{"formula": "interface between SiO2 and Si(001) in model 2", "case": "Si dangling bond (backed by three Si, a model of the Pb1 centre) near the interface, 1.1 Å into the Si from interface 2, total charge 0, reaction: Si• + H2 → Si-H + H", "xc": "LC-ωPBE + transition-state theory with a kT/h prefactor", "remark": "one path at one site in one model; the released atom ends up bonded, not free; the same calculation in HSE06 missed its lab check", "log10 of the ZPE-corrected forward rate constant in s⁻¹ at 125 °C": -2.4, "log10 of the ZPE-corrected forward rate constant in s⁻¹ at 400 °C": 4.1, "log10 of the ZPE-corrected reverse rate constant in s⁻¹ at 125 °C": 3.1, "log10 of the ZPE-corrected reverse rate constant in s⁻¹ at 400 °C": 7.4}
{"formula": "missing O atom near the interface of amorphous Al2O3 with amorphous InGaZn4O7", "case": "0.2 Å into the amorphous InGaZn4O7 from interface 2, total charge +2, reaction: H in the O vacancy + H on a nearby anion → the vacancy + H2", "xc": "HSE06 + transition-state theory with a kT/h prefactor", "remark": "one path at one site in one model; not checked against measurements", "log10 of the ZPE-corrected forward rate constant in s⁻¹ at 125 °C": 3.8, "log10 of the ZPE-corrected forward rate constant in s⁻¹ at 400 °C": 7.8, "log10 of the ZPE-corrected reverse rate constant in s⁻¹ at 125 °C": 1.8, "log10 of the ZPE-corrected reverse rate constant in s⁻¹ at 400 °C": 6.5}
{"formula": "•N=Si2 center near the Si3N4 interface with polar GaN surfaces", "case": "1.8 Å into the amorphous Si3N4 from interface 2, the N face, (000-1), of GaN against Si3N4, total charge 0, reaction: N-H → bare N + H on a nearby anion", "xc": "r²SCAN + transition-state theory with a kT/h prefactor", "remark": "one path at one site in one model; not checked against measurements", "log10 of the ZPE-corrected forward rate constant in s⁻¹ at 125 °C": -0.3, "log10 of the ZPE-corrected forward rate constant in s⁻¹ at 400 °C": 5.4, "log10 of the ZPE-corrected reverse rate constant in s⁻¹ at 125 °C": 1.0, "log10 of the ZPE-corrected reverse rate constant in s⁻¹ at 400 °C": 6.1}
{"formula": "unsaturated bond on a C atom bonded to three Si atoms, close to the interface of SiO2 on the polar faces of 4H-SiC, model 3", "case": "0.7 Å into the 4H-SiC from interface 2, the C face, (000-1), of 4H-SiC against SiO2, total charge 0, reaction: C• + H2 → C-H + H", "xc": "r²SCAN + transition-state theory with a kT/h prefactor", "remark": "one path at one site in one model; the same calculation in HSE06 missed its lab check", "log10 of the ZPE-corrected forward rate constant in s⁻¹ at 125 °C": 10.5, "log10 of the ZPE-corrected forward rate constant in s⁻¹ at 400 °C": 11.7}
{"formula": "a regular In-O bond near the interface of amorphous SiO2 on amorphous InGaZnO4 (model 2)", "case": "0.4 Å into the amorphous SiO2 from interface 1, total charge 0, reaction: In-O + HF → In-F + H-O", "xc": "RPBE + transition-state theory with a kT/h prefactor", "remark": "one path at one site in one model; the bonds that change differ from those named; no saddle lies above both ends; not checked against measurements", "log10 of the ZPE-corrected forward rate constant in s⁻¹ at 125 °C": -2.9, "log10 of the ZPE-corrected forward rate constant in s⁻¹ at 400 °C": 3.8}
{"formula": "dangling bond on a Si atom with two Si-Ge bonds and one Si-O bond near the interface of a HfO2/SiO2 gate stack on Si0.75Ge0.25(001) pseudomorphically strained to Si", "case": "0.4 Å into the Si0.75Ge0.25 from interface 4, the lower (001) face of Si0.75Ge0.25 against SiO2, total charge 0, reaction: Si-H → bare Si + H in a nearby bond", "xc": "HSE06 + transition-state theory with a kT/h prefactor", "remark": "one path at one site in one model; the bonds that change differ from those named; this method missed its lab check", "log10 of the ZPE-corrected forward rate constant in s⁻¹ at 125 °C": -22.8, "log10 of the ZPE-corrected forward rate constant in s⁻¹ at 400 °C": -8.0, "log10 of the ZPE-corrected reverse rate constant in s⁻¹ at 125 °C": -1.4, "log10 of the ZPE-corrected reverse rate constant in s⁻¹ at 400 °C": 4.7}
{"formula": "a regular Zn-O bond near the interface of amorphous HfO2 on amorphous InGaZn4O7", "case": "1.9 Å into the amorphous InGaZn4O7 from interface 2, total charge 0, reaction: among the atoms of Zn-O + HF, a step that breaks Zn-O, Zn-F, O-Hf, Hf-O and O-H and forms Zn-F, O-Hf, O-H and Hf-O", "xc": "HISS + transition-state theory with a kT/h prefactor", "remark": "one path at one site in one model; a more direct path may be much lower; may include a change elsewhere in the stack; not checked against measurements", "log10 of the ZPE-corrected forward rate constant in s⁻¹ at 125 °C": -3.6, "log10 of the ZPE-corrected forward rate constant in s⁻¹ at 400 °C": 3.4, "log10 of the ZPE-corrected reverse rate constant in s⁻¹ at 125 °C": 1.7, "log10 of the ZPE-corrected reverse rate constant in s⁻¹ at 400 °C": 6.5}
{"formula": "missing O atom near the interface of amorphous HfO2 with amorphous InGa3Zn2O8", "case": "1.7 Å into the amorphous InGa3Zn2O8 from interface 2, total charge +2, reaction: H in the O vacancy + H on a nearby anion → the vacancy + H2", "xc": "HSE06 + transition-state theory with a kT/h prefactor", "remark": "one path at one site in one model; not checked against measurements", "log10 of the ZPE-corrected forward rate constant in s⁻¹ at 125 °C": 5.9, "log10 of the ZPE-corrected forward rate constant in s⁻¹ at 400 °C": 9.0, "log10 of the ZPE-corrected reverse rate constant in s⁻¹ at 125 °C": 8.0, "log10 of the ZPE-corrected reverse rate constant in s⁻¹ at 400 °C": 10.3}